Computed values

Formula & Space group & Case & Theory & Remark & Highest zone-center phonon frequency [cm⁻¹] \\
\hline
TaMn4Ru & F-43m & +1% biaxial strain in the (111) plane & MACE-MPA-0 (machine-learned potential) & without LO-TO splitting & 159 \\
MgAu$_3$In$_2$ & P$\bar{3}$m1 & - & DFT-PBEsol & doubtful: it relaxed to a cell whose proportions differ from the given one's by over 8%; without LO-TO splitting & 210 \\
Zr$_4$CuGa & I422 & - & DFT-PBEsol & without LO-TO splitting & 273 \\
Ca$_5$NbO$_6$ & C2/m & [100] axis strained by +2.4%, remaining dimensions unchanged & DFT-r2SCAN & without LO-TO splitting & 425 \\